Computed values

We ran r²SCAN-D4/SMD//B3LYP-D4 on the aqueous cleavage of the Ge-Si bond of GeH(OH)2-SiH3 (a cluster model of SiGe) by water (helped by H3PO4) (3 further explicit waters, etchant at 1 mol/L, direct path with no adduct) (remark: this method missed its lab check; ωB97M-V's barriers for Ge and SiGe are far above those from measured etch rates) and found that its ΔG‡(25 °C, largest rise from reactants or any earlier minimum) is 151.4 kJ mol⁻¹ and its per-bond log10 TST rate (rate in s⁻¹) for 1 M etchant at T = 25 °C is -13.7.

When the reaction CH3OH* → CH3* + OH* on Ru(10-15) precovered with 2.4 Me-amd per nm² (1.69 nm² cell, Me-amd: N,N'-dimethylacetamidinate) is calculated with RPBE//rev-vdW-DF2 (remark: not checked against measurements), the Δ_rE for separately adsorbed species is -0.53 eV.

When P on Ta's site in ferroelectric LiTaO3 (R3c) (with the pure elements as reservoirs) is calculated with HSE (remark: a hybrid suits this metal reservoir poorly; not checked against measurements), the defect formation energy E^f for a mid-gap Fermi level is 4.68 eV, the favored charge state for the Fermi level at the gap center is 0.00 e, the formation energy in the +4 charge state with the Fermi level at the valence band maximum is -2.54 eV, the formation energy in the +2 charge state with the Fermi level at the valence band maximum is 0.91 eV, the formation energy in the 0 charge state with the Fermi level at the valence band maximum is 4.68 eV and the formation energy in the -2 charge state with the Fermi level at the valence band maximum is 13.51 eV.

We ran r²SCAN-D4//ωB97X-D3(BJ) on the gas-phase dissociative electron attachment e⁻ + BMe2(Me-amd) → BMe2 + Me-amd⁻ (Me-amd: N,N'-dimethylacetamidinato) (remark: not checked against measurements) and found that its thermochemical threshold at 0 K is 3.19 eV.

We ran ωB97M-V//r²SCAN+rVV10 on the reaction B(C2H5)3(g) + NH2* → NH(B(C2H5)2)* + C2H6(g) (exchange with a surface group; the two bonds swap partners) at a surface Ga atom on otherwise clean GaN(10-10) surface (neighbouring N atom carrying H, lateral cell area 1.32 nm²) (remark: not checked against measurements) and found that its activation energy from an intermediate is 1.35 eV, its transition-state energy relative to the separated reactants is -0.79 eV and its barrier for the back reaction of the adsorbed products is 1.38 eV.

We ran binary-encounter-Bethe (BEB) theory on G0W0 levels//ωB97X-D3(BJ) on gaseous W(NO) (name: nitrosyltungsten) (remark: not checked against measurements; a ground state's spin is unsure; spin-contaminated) and found that its electron-impact ionization rate constant (Maxwellian EEDF, T_e = 2 eV) is 1.1e-15 m³/s, its electron-impact ionization rate constant (Maxwellian EEDF, T_e = 3 eV) is 5.8e-15 m³/s, its electron-impact ionization rate constant (Maxwellian EEDF, T_e = 5 eV) is 2.6e-14 m³/s and its electron-impact ionization rate constant (Maxwellian EEDF, T_e = 10 eV) is 9.9e-14 m³/s.

We ran GGA-PBEsol on Sr- and W-codoped o-ZrO₂ (Pca2₁), Sr at 3.12% and W at 3.12% of the cation sublattice (zero stress, single Zr₃₀SrWO₆₄ SQS, homogeneous polarization switching via Pbcm, O ions crossing the cation planes) (remark: not checked against measurements) and found that its energy barrier for polarization reversal is 129.8 meV per formula unit, its energy of the switched state relative to the initial state, with the dopant sites unchanged is 0.5 meV per formula unit and its half of the polarisation reversal 2P_s along the c-axis is 67.0 μC cm⁻².

We ran PW6B95-D3(BJ)//ωB97X-D3(BJ) on the gas-phase ligand exchange RhCl3 + SiH2Cl2 → RhHCl2 + SiHCl3 (remark: not checked against measurements; a ground state's spin is unsure) and found that its singlet TS enthalpy relative to isolated reactants (T = 298 K) is -69.6 kJ mol⁻¹.

We ran r²SCAN (VASP) on Mo substituting for Sc at the (111) antiphase boundary in cubic scandium trialuminide (Pm-3m, No. 221) (displacement vector 1/2[1-10], relative to its bulk site) (remark: not checked against measurements; the reference site may not be converged) and found that its E_site at d = 1.2 Å from the fault center (neighbors: 11 Al, 1 Sc) is -0.811 eV, its segregation energy at a site with 12 aluminum neighbours, 3.5 Å from the fault centre is -0.162 eV, its segregation energy at a site with 12 aluminum neighbours, 5.9 Å from the fault centre is 0.081 eV and its segregation energy at a site with 12 aluminum neighbours, 8.3 Å from the fault centre is -0.058 eV.

When a Si dopant on a Hf site paired with a Mg dopant on a Hf site in ferroelectric orthorhombic hafnium dioxide (charge -3, spin 1/2, about C1 symmetry, nucleus: Mg with 6 O at 2.11 to 2.27 Å, part of the defect, 3.19 Å from the atom with the most spin) is calculated with HSE (remark: the electron may be partly the host's own), the spin-up minus spin-down electron count in the atom's Voronoi cell is 0.003 electrons, the s-orbital spin population in the atom's PAW sphere is 0.001 electrons and the p-orbital spin population in the atom's PAW sphere is 0.001 electrons.

We ran r²SCAN+rVV10 on (La, W) co-doped monoclinic Hf₀.₅Zr₀.₅O₂ (P21/c) with 6.25% La and 3.12% W on the cation sites (unstressed, disorder represented by a single Zr₁₅Hf₁₄La₂WO₆₄ quasirandom cell) and found that its effective coordination number (ECN) of W is 5.9, its average bond distance of W to its bonded neighbors is 1.956 Å, its effective coordination number (ECN) of O is 3.3 and its average bond distance of O to its bonded neighbors is 2.134 Å.

When K/Ta co-doped perovskite BaTiO₃ (2 K_Ba + 2 Ta_Ti per 8 f.u.) (SG Cm, 1 SQS, stress = 0, pseudocubic a ≤ b ≤ c) is calculated with DFT-LDA (remark: the same calculation in PBEsol on the r2SCAN+rVV10 structure missed its lab check), the ε_∞ along a is 5.96, the optical dielectric constant along the b axis is 5.96 and the ε_∞ (E ∥ c) is 5.75.